Relaxed structures from a DFT study of these cases:
- a Si vacancy with 4 N in place of 4 C beside it near the interface of nitrided SiO2 on the polar faces of 4H-SiC
- a Si vacancy near the interface of nitrided SiO2 on the polar faces of 4H-SiC

They can include metastable forms and reference structures, such as a clean host or a free molecule. Learned potentials proposed many of the starting structures, and made any amorphous part.

A periodic cell (C79H3N17O62Si121, charge +2), relaxed in r2SCAN:
282
Lattice="11.0972 0 0 -0.4268 11.089 0 -0.4669 -0.38 26.8402" pbc="T T T"
C 7.97 0.686 0.539
C 2.009 2.044 0.717
C 3.268 7.275 0.697
C 0.192 7.932 0.689
C 10.112 2.925 0.798
C 6.326 6.501 0.758
N 4.985 1.362 0.928
C 1.197 5.041 0.872
N 8.358 8.77 0.893
N 5.386 9.551 0.872
N 2.429 10.233 0.949
N 10.525 10.954 0.904
N 7.076 3.594 0.978
N 4.174 4.269 0.983
N 9.233 5.809 1.016
Si 7.085 9.993 1.244
Si 9.711 1.121 1.3
Si 6.663 1.886 1.341
Si 5.009 7.837 1.275
Si 1.974 8.534 1.333
Si 10.029 9.271 1.291
Si 1.558 0.309 1.355
Si 3.737 2.572 1.359
Si 0.745 3.314 1.424
Si 8.76 4.12 1.426
Si 5.823 4.764 1.432
Si 2.926 5.5 1.424
Si 8.033 7.061 1.403
Si 4.119 10.743 1.356
Si -0.176 6.233 1.466
C 9.666 1.117 3.217
C 6.69 1.84 3.241
C 4.973 7.755 3.203
C 1.972 8.48 3.24
C 10.108 9.219 3.218
C 7.108 10.012 3.183
C 1.557 0.362 3.255
C 3.691 2.575 3.267
C 0.725 3.316 3.303
C 8.813 4.072 3.304
C 5.834 4.815 3.308
C 2.86 5.548 3.302
C -0.136 6.269 3.327
C 7.964 7.042 3.287
C 4.12 10.718 3.253
Si 8.816 10.467 3.833
Si 6.256 0.123 3.866
Si 3.264 0.852 3.889
Si 0.282 1.585 3.883
Si 8.387 2.336 3.878
Si 5.406 3.074 3.888
Si 2.432 3.815 3.91
Si 10.529 4.544 3.921
Si 7.537 5.313 3.915
Si 4.558 6.047 3.905
Si 1.571 6.77 3.91
Si 9.675 7.518 3.907
Si 6.679 8.281 3.851
Si 3.691 8.99 3.856
Si 0.703 9.724 3.872
C 8.813 10.456 5.747
C 6.253 0.12 5.777
C 3.263 0.856 5.799
C 0.282 1.585 5.796
C 8.391 2.334 5.78
C 5.41 3.079 5.785
C 2.423 3.819 5.811
C 10.531 4.551 5.818
C 7.534 5.308 5.805
C 4.546 6.045 5.811
C 1.567 6.775 5.816
C 9.676 7.511 5.812
C 6.673 8.262 5.769
C 3.691 8.988 5.773
C 0.707 9.722 5.785
Si 1.561 0.347 6.415
Si 9.662 1.083 6.369
Si 6.684 1.843 6.392
Si 3.71 2.585 6.393
Si 0.715 3.316 6.398
Si 8.808 4.068 6.391
Si 5.827 4.81 6.407
Si 2.841 5.545 6.431
Si -0.136 6.279 6.425
Si 7.957 7.033 6.407
Si 4.972 7.769 6.407
Si 1.992 8.502 6.415
Si 10.095 9.241 6.398
Si 7.104 9.979 6.387
Si 4.12 10.711 6.398
C 9.656 1.073 8.254
C 6.68 1.852 8.291
C 3.716 2.594 8.282
C 0.709 3.298 8.323
C 8.804 4.077 8.281
C 5.821 4.814 8.305
C -0.133 6.278 8.348
C 7.96 7.032 8.31
C 4.968 7.765 8.309
C 1.99 8.505 8.324
C 10.096 9.244 8.299
C 7.101 9.976 8.293
C 4.116 10.713 8.306
C 1.561 0.34 8.353
C 2.828 5.538 8.357
Si 10.046 2.796 8.81
Si 7.945 0.61 8.905
Si 4.974 1.35 8.903
Si 2.039 2.057 8.859
Si 7.098 3.583 8.908
Si 4.129 4.319 8.948
Si 9.243 5.801 8.927
Si 6.25 6.54 8.933
Si 0.28 8.03 8.934
Si 8.387 8.76 8.928
Si 5.397 9.484 8.936
Si 10.502 10.958 8.94
Si 1.128 5.031 8.957
Si 3.269 7.278 8.958
Si 2.431 10.209 8.981
N 2.096 2.217 10.614
N 10.729 -0.152 10.714
C 10.048 2.748 10.673
C 7.919 0.633 10.816
C 4.921 1.356 10.8
C 7.115 3.596 10.802
C 9.269 5.812 10.832
C 6.255 6.552 10.837
C 0.282 8.118 10.838
C 8.393 8.775 10.833
C 5.397 9.499 10.847
N 2.566 10.096 10.758
C 4.132 4.332 10.864
C 3.273 7.304 10.865
Si 0.688 3.044 11.013
C 1.142 5.115 11.027
Si 9.65 1.062 11.348
Si 6.645 1.878 11.412
Si 3.661 2.594 11.4
Si 8.84 4.063 11.384
Si 7.964 7.059 11.433
Si 10.088 9.344 11.432
Si 7.087 9.997 11.441
Si 4.078 10.716 11.422
Si 5.856 4.834 11.47
Si 2.909 5.616 11.517
Si -0.163 6.411 11.504
Si 4.983 7.777 11.494
Si 2 8.574 11.453
C 0.907 4.118 12.344
C 9.746 1.167 13.262
C 6.664 1.917 13.281
C 3.6 2.613 13.297
C 8.902 4.073 13.274
C 7.985 7.098 13.299
C 1.959 8.587 13.345
C 7.077 10.047 13.331
C 4.052 10.765 13.329
C 5.898 4.863 13.384
C 2.886 5.623 13.448
C -0.152 6.391 13.441
C 4.969 7.781 13.422
C 10.11 9.395 13.36
Si 2.245 3.877 13.637
Si -0.398 4.529 13.636
Si 6.215 0.204 13.932
N 1.541 0.44 13.928
Si 8.402 2.396 13.88
Si 7.666 5.36 13.903
Si 3.673 9.034 13.938
Si 8.766 10.559 13.931
Si 0.304 1.605 13.955
Si 5.398 3.164 13.972
Si 9.649 7.661 13.966
Si 6.688 8.304 13.983
Si 3.272 0.928 14.058
Si 4.591 6.036 14.091
Si 1.571 6.819 14.089
Si 0.699 9.768 14.12
C 0.696 3.295 14.662
O 8.427 2.208 15.509
O 8.003 5.428 15.503
H 6.713 8.302 15.463
O 3.647 1.036 15.647
O 3.467 9.004 15.556
O 8.562 10.785 15.555
N 6.298 0.457 15.669
N 5.358 3.147 15.721
O 4.595 5.742 15.718
N 9.481 7.803 15.67
H 0.689 3.243 15.754
N 0.712 9.419 15.833
N 1.658 6.832 15.857
Si 7.921 0.791 16.184
Si 5.074 1.519 16.308
Si 2.135 8.47 16.321
Si 9.033 6.298 16.408
O 10.433 5.436 16.604
Si 5.029 4.534 16.746
Si 10.449 8.777 16.728
Si 0.64 6.268 17.181
O 6.17 5.167 17.707
O 0.01 7.673 17.723
O 7.918 0.917 17.753
O 3.924 3.961 17.822
O 8.297 6.7 17.751
O 2.58 8.453 17.837
O 9.729 9.696 17.835
O 4.951 1.576 17.916
Si 6.928 6.342 18.528
O 1.178 5.666 18.6
O 6.036 7.69 18.644
O 0.357 0.614 18.766
Si 4.017 2.629 18.773
O 2.549 1.99 18.953
Si 10.035 10.493 19.216
Si 7.638 0.425 19.275
O 6.078 10.346 19.293
Si 2.508 8.858 19.393
O 2.147 10.431 19.432
Si 1.763 0.74 19.575
Si 5.596 8.835 19.715
O 9.048 -0.142 19.776
O 7.459 5.814 19.943
Si 0.704 6.374 20.041
O 4.007 8.742 19.962
O 7.397 1.769 20.128
O 10.163 6.215 20.119
O 1.458 7.834 20.096
O 4.635 2.861 20.23
O -0.367 9.818 20.546
Si 8.827 5.522 20.769
O 8.943 3.895 20.87
O 6.286 8.44 21.11
O 1.402 0.885 21.157
Si 7.922 2.722 21.349
O 1.213 5.643 21.394
Si 5.135 2.639 21.756
Si 0.213 10.683 21.824
O 6.557 3.402 21.918
O 5.436 1.087 22.135
O 7.612 10.424 22.134
O 8.581 6.144 22.227
O 8.649 1.834 22.494
Si 6.621 9.204 22.482
O 10.531 0.048 22.77
O 3.988 3.127 22.765
O 1.27 9.91 22.777
Si 8.974 0.326 22.993
Si 1.299 5.772 23.004
O 5.306 9.807 23.194
O 2.353 6.912 23.446
Si 5.276 0.232 23.503
Si 7.726 6.615 23.496
O 7.334 8.169 23.452
O 1.827 4.363 23.561
O 6.391 5.712 23.666
O -0.098 6.119 23.731
O 3.718 0.221 23.85
Si 3.184 3.659 24.052
Si 2.037 10.354 24.145
O 8.619 0.001 24.558
O 4.586 7.318 24.725
O 6.133 0.847 24.759
O 4.196 4.679 24.798
Si 5.295 5.86 24.834
O 8.631 6.534 24.813
Si 2.987 7.521 24.794
O 2.565 9.056 24.927
O 1.504 0.124 25.117
O 2.648 2.528 25.082
Si 10.12 6.042 25.087
O -0.064 2.15 25.209
O 8.256 2.356 25.348
Si 7.591 0.851 25.494
O 9.969 4.461 25.465
Si 1.416 1.643 25.672
Si 9.721 2.901 25.812
O 2.505 6.699 26.123
O -0.295 7.127 26.125
O 6.135 5.849 26.214
H 0.771 4.667 26.621

A periodic cell (C79H3N17O62Si121, charge +2), relaxed in HSE06:
282
Lattice="11.0972 0 0 -0.4268 11.089 0 -0.4669 -0.38 26.8402" pbc="T T T"
C 7.987 0.701 0.562
C 2.026 2.06 0.737
C 3.28 7.292 0.706
C 0.198 7.944 0.697
C 10.125 2.939 0.825
C 6.332 6.518 0.765
C 1.209 5.057 0.895
N 8.369 8.788 0.92
N 5.399 9.569 0.901
N 10.54 10.971 0.932
N 5.002 1.379 0.958
N 7.091 3.609 1.003
N 4.188 4.284 1.008
N 9.242 5.823 1.04
N 2.443 10.251 0.974
Si 9.726 1.135 1.328
Si 5.02 7.855 1.297
Si 1.983 8.551 1.348
Si 10.042 9.288 1.316
Si 7.098 10.01 1.272
Si 1.572 0.326 1.381
Si 6.678 1.903 1.367
Si 3.753 2.588 1.386
Si 0.76 3.329 1.448
Si 2.94 5.518 1.444
Si 8.041 7.077 1.42
Si 4.132 10.761 1.385
Si 8.771 4.135 1.452
Si 5.837 4.779 1.455
Si -0.167 6.248 1.485
C 9.68 1.136 3.24
C 4.985 7.774 3.216
C 10.121 9.242 3.237
C 7.122 10.032 3.206
C 1.571 0.383 3.277
C 6.704 1.858 3.265
C 3.704 2.591 3.288
C 0.739 3.333 3.322
C 8.826 4.088 3.324
C 5.85 4.83 3.326
C 2.874 5.566 3.317
C -0.126 6.288 3.342
C 7.973 7.057 3.3
C 1.982 8.501 3.253
C 4.132 10.737 3.277
Si 6.268 0.142 3.886
Si 3.274 0.871 3.913
Si 0.295 1.604 3.908
Si 8.401 2.353 3.901
Si 5.417 3.09 3.908
Si 2.446 3.832 3.927
Si 10.542 4.562 3.935
Si 7.552 5.329 3.931
Si 4.575 6.065 3.914
Si 1.584 6.79 3.919
Si 9.684 7.54 3.915
Si 6.691 8.3 3.863
Si 3.702 9.008 3.87
Si 0.716 9.748 3.892
Si 8.831 10.49 3.856
C 6.264 0.139 5.793
C 3.274 0.876 5.822
C 0.296 1.609 5.818
C 8.403 2.352 5.803
C 5.416 3.095 5.805
C 2.437 3.839 5.819
C 10.543 4.571 5.824
C 7.553 5.323 5.819
C 4.569 6.065 5.809
C 1.581 6.797 5.816
C 9.684 7.54 5.809
C 6.688 8.283 5.774
C 3.704 9.007 5.782
C 0.722 9.752 5.806
C 8.827 10.487 5.77
Si 9.68 1.115 6.401
Si 6.692 1.862 6.405
Si 3.71 2.603 6.42
Si 0.73 3.34 6.418
Si 8.829 4.083 6.409
Si 5.843 4.825 6.413
Si 2.865 5.567 6.419
Si -0.131 6.307 6.411
Si 7.971 7.053 6.407
Si 4.988 7.787 6.406
Si 2.004 8.523 6.418
Si 10.108 9.266 6.405
Si 7.118 9.998 6.393
Si 4.13 10.729 6.41
Si 1.575 0.38 6.452
C 9.678 1.116 8.301
C 6.684 1.867 8.302
C 3.707 2.607 8.317
C 0.73 3.346 8.316
C 8.828 4.086 8.3
C 5.841 4.824 8.309
C 2.863 5.565 8.316
C -0.133 6.314 8.306
C 7.973 7.048 8.308
C 4.987 7.78 8.304
C 2.002 8.526 8.32
C 10.109 9.271 8.305
C 7.116 9.993 8.293
C 4.126 10.728 8.317
C 1.576 0.385 8.406
Si 7.955 0.628 8.898
Si 4.974 1.365 8.914
Si 10.108 2.847 8.875
Si 7.121 3.593 8.913
Si 4.143 4.332 8.937
Si 1.152 5.092 8.909
Si 9.259 5.814 8.912
Si 6.265 6.55 8.924
Si 3.284 7.29 8.934
Si 0.29 8.043 8.915
Si 8.402 8.774 8.92
Si 5.411 9.495 8.929
Si -0.15 -0.109 8.955
Si 2.013 2.128 8.956
Si 2.44 10.226 8.99
N 10.743 -0.151 10.731
N 2.056 2.352 10.727
C 7.919 0.633 10.795
C 4.916 1.351 10.817
C 10.146 2.813 10.767
C 7.135 3.588 10.816
C 1.145 5.125 10.82
C 9.274 5.808 10.819
C 6.271 6.545 10.825
C 3.279 7.281 10.838
C 0.293 8.099 10.82
C 8.406 8.771 10.823
C 5.409 9.485 10.837
N 2.578 10.078 10.764
C 4.159 4.333 10.854
Si 9.644 1.081 11.299
Si 0.759 3.378 11.272
Si 6.651 1.868 11.405
Si 3.667 2.613 11.408
Si 8.864 4.061 11.393
Si 2.872 5.575 11.436
Si -0.13 6.355 11.43
Si 7.978 7.048 11.409
Si 2.012 8.542 11.425
Si 10.1 9.325 11.413
Si 7.099 9.985 11.422
Si 4.092 10.694 11.412
Si 5.871 4.827 11.452
Si 4.985 7.753 11.465
C 0.766 3.145 13.148
C 9.709 1.056 13.209
C 6.7 1.869 13.274
C 3.685 2.57 13.341
C 8.896 4.04 13.323
C 2.857 5.558 13.345
C 7.995 7.058 13.275
C 1.972 8.515 13.324
C 10.133 9.342 13.34
C 7.077 9.989 13.312
C 4.082 10.709 13.317
Si 0.371 1.393 13.394
C 5.907 4.822 13.37
C -0.124 6.312 13.36
C 4.967 7.721 13.395
N 1.602 0.341 13.829
Si 2.433 3.84 13.809
Si 10.6 4.565 13.819
Si 6.236 0.153 13.917
Si 8.432 2.326 13.871
Si 7.647 5.339 13.903
Si 9.662 7.61 13.923
Si 3.682 8.973 13.915
Si 8.761 10.484 13.913
Si 3.316 0.861 14.035
Si 5.46 3.112 13.979
Si 4.579 5.976 14.033
Si 6.687 8.253 13.954
Si 1.575 6.751 14.052
Si 0.727 9.694 14.102
C 0.835 3.676 14.729
H 6.71 8.251 15.433
O 8.463 2.139 15.493
H 0.613 2.915 15.479
O 7.976 5.436 15.5
O 3.478 8.928 15.53
O 8.555 10.715 15.532
N 6.309 0.416 15.65
O 3.659 0.98 15.627
N 9.506 7.775 15.629
N 5.391 3.102 15.724
O 4.524 5.645 15.655
N 1.642 6.766 15.819
N 0.743 9.371 15.808
Si 7.935 0.732 16.164
Si 5.084 1.47 16.293
Si 2.144 8.396 16.289
Si 9.003 6.311 16.402
O 10.383 5.417 16.595
Si 5.02 4.494 16.725
Si -0.622 8.749 16.696
Si 0.62 6.218 17.155
O 7.919 0.87 17.73
O 6.135 5.197 17.661
O 8.247 6.751 17.718
O 0.014 7.631 17.684
O 3.936 3.913 17.811
O 2.592 8.364 17.804
O 9.793 9.678 17.81
O 4.942 1.526 17.896
Si 6.895 6.351 18.51
O 1.147 5.622 18.58
O 5.989 7.681 18.662
O 0.287 0.641 18.795
Si 4.004 2.574 18.751
O 2.53 1.946 18.894
Si 7.62 0.376 19.246
Si 10.022 10.467 19.211
Si 2.471 8.825 19.342
O 6.025 10.338 19.263
O 2.065 10.386 19.314
Si 1.733 0.713 19.534
O 8.997 -0.268 19.733
Si 5.547 8.839 19.715
O 7.453 5.797 19.902
O 3.956 8.757 19.949
Si 0.681 6.344 20.021
O 1.424 7.807 20.05
O 7.415 1.719 20.103
O 10.145 6.181 20.096
O 4.596 2.781 20.219
O -0.371 9.826 20.553
Si 8.808 5.49 20.742
O 8.921 3.865 20.825
O 1.45 0.855 21.128
O 6.235 8.474 21.114
Si 7.907 2.694 21.316
O 1.191 5.653 21.392
Si 5.119 2.609 21.745
Si 0.22 10.697 21.822
O 6.537 3.384 21.853
O 7.641 10.406 22.143
O 5.443 1.076 22.165
O 8.564 6.091 22.207
O 8.619 1.831 22.483
Si 6.631 9.205 22.485
O 10.538 0.101 22.745
O 3.99 3.121 22.758
O 1.26 9.933 22.796
Si 8.977 0.335 22.993
Si 1.294 5.769 23.003
O 5.347 9.815 23.239
O 7.351 8.138 23.409
Si 5.295 0.231 23.54
O 1.838 4.358 23.53
Si 7.733 6.587 23.483
O 2.341 6.908 23.457
O 6.398 5.697 23.686
O -0.091 6.106 23.751
O 3.736 0.203 23.877
Si 3.188 3.661 24.041
Si 2.037 10.361 24.162
O 8.628 0.019 24.558
O 4.58 7.315 24.698
O 6.149 0.857 24.787
O 4.195 4.682 24.785
Si 5.291 5.864 24.839
O 8.643 6.53 24.796
Si 2.984 7.52 24.798
O 2.548 9.05 24.928
O 1.519 0.141 25.135
O 2.651 2.542 25.08
Si 10.126 6.047 25.107
O -0.048 2.168 25.238
O 8.279 2.361 25.37
Si 7.61 0.861 25.513
O 9.978 4.473 25.499
Si 1.43 1.659 25.692
Si 9.737 2.913 25.843
O 2.532 6.717 26.145
O -0.307 7.138 26.148
O 6.105 5.871 26.23
H 0.778 4.68 26.645

A periodic cell (C79H3N17O62Si121), relaxed in HSE06:
282
Lattice="11.0972 0 0 -0.4268 11.089 0 -0.4669 -0.38 26.8402" pbc="T T T"
C 7.991 0.7 0.564
C 2.032 2.06 0.738
C 3.287 7.293 0.712
C 0.203 7.944 0.7
C 10.13 2.939 0.826
C 6.336 6.518 0.77
C 1.214 5.058 0.893
N 8.374 8.787 0.919
N 5.405 9.567 0.9
N 10.546 10.97 0.928
N 5.007 1.377 0.956
N 7.095 3.608 0.999
N 4.193 4.283 1.004
N 9.247 5.823 1.036
N 2.45 10.249 0.972
Si 9.732 1.133 1.336
Si 5.025 7.855 1.311
Si 10.047 9.287 1.324
Si 7.104 10.008 1.283
Si 1.578 0.324 1.388
Si 6.683 1.902 1.374
Si 3.76 2.587 1.393
Si 2.945 5.517 1.45
Si 8.046 7.077 1.428
Si 1.99 8.55 1.357
Si 4.138 10.759 1.395
Si 0.766 3.33 1.452
Si 8.775 4.136 1.458
Si 5.842 4.778 1.46
Si -0.162 6.249 1.491
C 9.685 1.134 3.238
C 4.991 7.774 3.221
C 10.127 9.24 3.235
C 7.128 10.031 3.207
C 1.578 0.38 3.275
C 6.711 1.855 3.263
C 3.712 2.59 3.286
C 0.745 3.332 3.318
C 8.83 4.088 3.322
C 5.855 4.83 3.322
C 2.881 5.566 3.315
C -0.121 6.289 3.34
C 7.977 7.058 3.3
C 1.989 8.499 3.254
C 4.139 10.735 3.278
Si 6.275 0.141 3.899
Si 3.282 0.868 3.92
Si 0.302 1.602 3.913
Si 8.407 2.352 3.909
Si 5.428 3.09 3.914
Si 2.453 3.831 3.931
Si 10.546 4.562 3.94
Si 7.556 5.329 3.939
Si 4.582 6.064 3.924
Si 1.59 6.789 3.928
Si 9.688 7.54 3.924
Si 6.697 8.299 3.879
Si 3.708 9.006 3.885
Si 0.722 9.744 3.902
Si 8.836 10.487 3.865
C 6.272 0.137 5.797
C 3.282 0.872 5.816
C 0.303 1.604 5.808
C 8.411 2.35 5.798
C 5.433 3.094 5.798
C 2.447 3.837 5.809
C 10.547 4.571 5.815
C 7.556 5.326 5.816
C 4.579 6.064 5.808
C 1.587 6.794 5.814
C 9.686 7.54 5.807
C 6.692 8.283 5.784
C 3.709 9.004 5.788
C 0.727 9.744 5.804
C 8.833 10.48 5.767
Si 9.687 1.108 6.406
Si 6.704 1.859 6.425
Si 3.728 2.603 6.416
Si 0.735 3.339 6.416
Si 8.831 4.085 6.414
Si 5.85 4.824 6.43
Si 2.875 5.565 6.427
Si -0.13 6.307 6.419
Si 7.977 7.052 6.427
Si 4.992 7.785 6.43
Si 2.008 8.516 6.438
Si 10.114 9.262 6.424
Si 7.126 9.998 6.417
Si 4.137 10.727 6.428
Si 1.58 0.372 6.457
C 9.684 1.103 8.28
C 6.699 1.862 8.312
C 3.735 2.606 8.284
C 0.732 3.345 8.29
C 8.826 4.089 8.285
C 5.846 4.823 8.315
C 2.877 5.563 8.304
C -0.135 6.316 8.293
C 7.979 7.046 8.317
C 4.99 7.778 8.319
C 2.006 8.517 8.331
C 10.115 9.267 8.312
C 7.124 9.994 8.309
C 4.133 10.723 8.321
C 1.582 0.372 8.383
Si 7.977 0.63 8.939
Si 4.984 1.364 8.93
Si 2.042 2.121 8.904
Si 10.095 2.835 8.856
Si 7.127 3.592 8.934
Si 1.161 5.105 8.896
Si 9.267 5.808 8.931
Si 6.271 6.547 8.948
Si 0.291 8.034 8.944
Si 8.409 8.772 8.947
Si -0.148 -0.108 8.976
Si 4.144 4.327 8.956
Si 3.287 7.279 8.967
Si 5.418 9.495 8.957
Si 2.445 10.22 9.003
N 2.104 2.34 10.614
C 10.122 2.802 10.7
N 10.317 10.929 10.729
C 7.961 0.642 10.833
C 4.923 1.351 10.821
C 7.138 3.588 10.824
C 1.154 5.134 10.757
C 9.279 5.799 10.828
C 6.275 6.542 10.84
C 0.29 8.082 10.845
C 8.411 8.767 10.84
N 2.588 10.066 10.763
C 4.157 4.327 10.865
C 3.277 7.263 10.872
C 5.417 9.486 10.855
Si 0.767 3.338 11.118
Si 9.718 1.106 11.397
Si 6.662 1.865 11.426
Si 3.645 2.603 11.428
Si 8.882 4.045 11.418
Si 7.989 7.042 11.431
Si 10.11 9.332 11.441
Si 7.115 9.997 11.45
Si 4.092 10.699 11.434
Si 5.868 4.82 11.474
Si 2.846 5.542 11.488
Si -0.116 6.311 11.475
Si 4.986 7.75 11.492
Si 2.008 8.538 11.455
C 0.773 3.261 12.839
C 9.77 1.14 13.296
C 6.674 1.877 13.291
C 8.913 4.034 13.329
C 8.005 7.058 13.293
C 1.958 8.547 13.348
C 7.093 10.009 13.335
C 4.068 10.716 13.333
C 3.635 2.581 13.35
C 5.903 4.823 13.385
C 2.821 5.51 13.422
C -0.121 6.249 13.417
C 4.965 7.721 13.413
C 10.135 9.355 13.361
Si 6.225 0.161 13.925
N 1.57 0.434 13.912
Si 0.402 1.797 13.902
Si 8.423 2.337 13.884
Si 2.206 3.74 13.879
Si -0.358 4.353 13.851
Si 7.674 5.32 13.906
Si 9.692 7.594 13.934
Si 3.675 8.982 13.924
Si 8.796 10.55 13.929
Si 5.405 3.114 13.97
Si 4.552 5.96 14.048
Si 6.699 8.26 13.963
Si 3.267 0.878 14.054
Si 1.561 6.75 14.064
Si 0.722 9.806 14.108
C 0.72 3.302 15.156
H 6.718 8.253 15.443
O 8.407 2.169 15.521
O 7.973 5.437 15.517
O 3.478 8.931 15.545
O 3.67 0.978 15.649
N 9.515 7.774 15.648
O 8.557 10.729 15.564
N 6.304 0.411 15.668
N 5.375 3.108 15.731
O 4.549 5.674 15.687
N 1.63 6.788 15.847
N 0.733 9.398 15.826
Si 7.928 0.746 16.164
H 0.686 3.304 16.244
Si 5.083 1.476 16.29
Si 2.129 8.422 16.287
Si 9 6.313 16.405
Si 5.019 4.496 16.721
O 10.366 5.436 16.682
Si -0.619 8.758 16.698
Si 0.613 6.246 17.168
O 7.916 0.872 17.743
O 6.134 5.175 17.693
O 8.232 6.766 17.723
O 0.023 7.663 17.721
O 3.937 3.929 17.831
O 2.589 8.405 17.812
O 9.777 9.68 17.827
O 4.947 1.534 17.907
Si 6.891 6.346 18.505
O 1.159 5.648 18.599
Si 4.013 2.585 18.747
O 5.978 7.672 18.683
O 0.293 0.647 18.809
O 2.535 1.967 18.931
Si 7.626 0.383 19.245
Si 10.02 10.474 19.209
Si 2.474 8.843 19.345
O 6.039 10.335 19.292
O 2.076 10.407 19.364
Si 1.734 0.731 19.548
Si 5.546 8.837 19.722
O 9.007 -0.239 19.759
O 7.455 5.807 19.911
Si 0.687 6.369 20.018
O 3.957 8.77 19.967
O 7.411 1.723 20.118
O 10.149 6.2 20.118
O 1.436 7.829 20.079
O 4.607 2.789 20.226
O -0.377 9.83 20.561
Si 8.81 5.503 20.74
O 8.925 3.875 20.839
O 1.431 0.875 21.146
O 6.225 8.467 21.131
Si 7.913 2.698 21.319
O 1.192 5.666 21.395
Si 5.126 2.611 21.742
Si 0.215 10.701 21.821
O 6.545 3.383 21.874
O 5.447 1.077 22.171
O 8.566 6.098 22.213
O 7.635 10.407 22.155
O 8.631 1.833 22.487
Si 6.626 9.205 22.492
O 10.537 0.086 22.764
O 3.999 3.119 22.764
O 1.263 9.94 22.797
Si 8.977 0.335 22.997
Si 1.295 5.776 22.999
O 5.347 9.818 23.256
O 7.349 8.142 23.422
Si 5.298 0.237 23.545
O 1.845 4.365 23.527
Si 7.736 6.592 23.486
O 2.338 6.915 23.463
O 6.401 5.7 23.69
O -0.089 6.105 23.756
O 3.74 0.212 23.881
Si 3.192 3.664 24.04
Si 2.039 10.368 24.16
O 8.626 0.019 24.563
O 4.581 7.32 24.687
O 6.151 0.863 24.793
O 4.196 4.688 24.784
Si 5.292 5.869 24.841
O 8.646 6.532 24.799
Si 2.987 7.526 24.8
O 2.554 9.057 24.925
O 1.522 0.146 25.133
O 2.65 2.547 25.078
Si 10.129 6.047 25.112
O -0.044 2.171 25.239
O 8.283 2.361 25.371
Si 7.612 0.862 25.524
O 9.978 4.471 25.496
Si 1.434 1.662 25.699
Si 9.74 2.912 25.85
O 2.543 6.725 26.147
O -0.301 7.139 26.147
O 6.103 5.882 26.23
H 0.785 4.681 26.644
